First-principles data

| Formula | Space group | Case | Method | Remark | Result | experiment |
|---|---|---|---|---|---|---|
| ZrTiSi2 | - | (100) slab, film thickness ~7 Å, plane indexed on the ordered lattice | r2SCAN | - | work function 3.72 eV | - |
| monoclinic HfTiGe2Si2(1 0 0) | C2 | d_slab = 4.3 Å | PBEsol | - | mean distance to the nearest neighbour 2.503 Å; distance between the film's outermost nuclei 2.629 Å; shortest distance between two atoms 2.435 Å | - |
| trigonal Ga3PAsSb | P3m1 | - | PBE | without LO-TO splitting | highest zone-center phonon frequency 335 cm⁻¹ | - |
| orthorhombic Sc2Co2SnSi | Fmm2 | - | PET-OMat-S (machine-learned potential) | - | highest zone-centre vibration of the computed cell 268.2 cm⁻¹ | - |
| orthorhombic GaAl2Bi3(0 1 0) | Imm2 | d_slab = 20.2 Å | r²SCAN+D4 | - | electron affinity 4.12 eV | - |
| rhombohedral In3AlAs3Sb | R3m | neutral Sb-on-As antisite defect (Sb_As) (site 3 of 3), 32-atom supercell, referenced to the pure elements | MACE-MPA-0 (machine-learned potential) | - | formation energy 0.24 eV | - |
| rammelsbergite (NiAs2) | Pnnm | (010) surface, 5.8 Å film | PBEsol | - | work function 4.64 eV | - |
| trigonal Mo2SSe3 | P3m1 | Sb substitutional on Se (Sb_Se) (site 3 of 3), site fraction 1/12 | LDA | doubtful: it includes the strain energy of another functional's geometry | substitution energy 1.96 eV | - |
| tetragonal TiWRu2 | P4/mmm | - | PBE | - | formation energy -0.27 eV per atom | - |
| trigonal YAl2Si2(11-20) | P-3m1 | d_slab = 6.3 Å | r²SCAN+SOC | - | computed band gap 0.00 eV | bulk YAl2Si2 (CaAl2Si2 type, P-3m1): band gap = 0 eV (a metal, no gap) |
| trigonal InGaSb2(11-20) | P3m1 | d_slab = 6.7 Å | PBE | doubtful: it includes the strain energy of another functional's geometry | surface energy 0.35 J/m² | - |
| WMo2S3Se3 | Cm | neutral Cu interstitial, 27-atom cell, from the pure elements | PBE+D3(BJ) | - | formation energy 1.70 eV | - |
| GeSi3O8 | P-4 | - | SevenNet-0 (machine-learned potential) | - | volume 15.8 Å³ per atom | - |
| trigonal MgZnSe2 | P3m1 | - | PET-OMAD-S (machine-learned potential) | - | shear modulus (Hill average) 17.71 GPa; Young's modulus (Hill average) 47.82 GPa; elastic constant C11 78.50 GPa; elastic constant C12 43.63 GPa; elastic constant C13 35.54 GPa; elastic constant C33 92.75 GPa | - |
| NaYF4 | - | (11-20) slab, ~8 Å slab cut parallel to {110} of the cubic parent structure, with Sb occupying the outermost Y sites | PBEsol | - | ionization potential 6.48 eV | - |
| orthorhombic TiSi2O6 | C222 | - | LDA | - | computed widest gap near the Fermi level 4.321 eV; computed gap between filled and empty levels 4.321 eV | - |